Task: estimate the PBEsol0 result for ZnGa2ZrN4 in I-4.
Answer: single-crystal elastic constant C33 218.0 GPa, single-crystal elastic constant C44 102.6 GPa, Poisson's ratio (Voigt–Reuss–Hill average) 0.331, longitudinal wave velocity of the polycrystalline aggregate 6.807 km/s, transverse acoustic velocity v_T in polycrystalline form 3.421 km/s and Debye temperature derived from elastic moduli 496.1 K

Task: estimate the PBEsol result for Sr₄MgAsP₇ in Cm.
Answer: effective mass of electrons 0.41 m_0

Task: estimate the MACE-MPA-0 (machine-learned potential) result for Zn₂SiO₄ in I4̄2d.
Answer: heat of formation -2.17 eV atom⁻¹
Measurements on Zn2SiO4 (R-3) find a formation enthalpy of -1644 kJ/mol, or -2.434 eV/atom.

Task: estimate the MACE-MPA-0 (machine-learned potential) result for Y₃InN in Pm3̄m (in the Sc₃InN lattice).
Answer: lowest zone-centre optic mode frequency (negative when imaginary) 146.8 1/cm

Q: What does HISS+SOC give for LaPdHgGa2 in F222?
A: The cell volume per atom is 20.9 Å^3/atom.

Task: estimate the SCAN+rVV10 result for Rb₂ScO₆Cl in Fm3̄m.
Answer: heat of formation -1.11 eV atom⁻¹

Task: estimate the r2SCAN result for Sc₂TiIn₃ in P4/mmm.
Answer: calculated band gap E_g 0.00 eV

Task: estimate the r²SCAN+D3(BJ) result for Ta₃S₂ in I4/mmm (in the V₃S₂ lattice).
Answer: avg. NN distance r_NN 2.494 Å and mean distance between the Ta site and its first-shell neighbors 2.805 Å

Q: What does r2SCAN give for Si₂CGe in P4̄m2 (under an applied pressure of 5 GPa)?
A: The DOS near E_F (about ±0.2 eV) is 0.143 states/eV per atom, the Drude plasma energy ħω_p averaged over directions is 2.454 eV, the basal-plane Drude plasma energy ħω_p is 2.604 eV, the c-axis Drude plasma frequency is 2.123 eV, the product of resistivity and electron mean free path, averaged over directions is 46.50 10⁻¹⁶ Ω m² and the basal-plane ρλ is 39.93 10⁻¹⁶ Ω m².

Q: What does PBEsol give for V2AlC in R-3m?
A: The lowest zone-centre optic mode frequency (negative when imaginary) is 177.0 1/cm, the basal-plane resistivity due to electron-phonon scattering at 300 K is 31.13 micro-ohm cm, the c-axis electron-phonon resistivity at 300 K is 33.59 micro-ohm cm, the electron-phonon interaction constant lambda is 0.432 and the electronic mean free path ℓ at 300 K is 4.039 nm.
When V2AlC (211 MAX phase, P63/mmc) is measured, the resistivity is 25 μΩ cm (300 K). When V2AlC (MAX phase) is measured, the resistivity is 25 μΩ cm (300 K, residual resistivity ratio 7.1).

Task: estimate the r2SCAN result for CuAlHf₂O₆ in R3 (under an applied pressure of 8 GPa) (remark: without LO-TO splitting).
Answer: highest phonon wavenumber at q = 0 (without LO–TO splitting) 757 1/cm

Task: estimate the PET-OMat-S+D3(BJ) (machine-learned potential) result for Sc2In2AlN5 in R-3m (at 1.5 GPa).
Answer: cell volume per atom 11.1 Å^3/atom